Simulation summary

crystal  symmetry  case  theory  remark  surface energy [J/m2]
AlRhO3  R3c  (11-23) face  r²SCAN  may be polar  2.0
BPH6  R3  (12-32) face  r2SCAN+rVV10  -  0.3
CsZnF3  P6_3/mmc  (11-22) face  r²SCAN  -  0.5
ordered ZnTe0.8S0.2  Imm2  (152) face  r2SCAN+rVV10  -  0.5
MgIn4ON4  Cmc2_1  (110) face  r2SCAN+rVV10  -  1.6
HoScPd  Pnma  (013) face  r²SCAN  -  1.4
LiAlS2  P-4m2  (001) face  r²SCAN  -  0.6
Y3Th6N8  P-31m  (0001) face  r²SCAN  -  1.5
Mg3Rh4Al  Im-3m  (310) face  r²SCAN  -  2.0
AgGeSbSe3  P21/c  (111) surface  r²SCAN  -  0.1
ordered Mg0.5Cd0.5SiAs2  I-4  (100) face  r²SCAN  -  0.9
CaPb5  Cmmm  (151) face  r²SCAN  -  0.3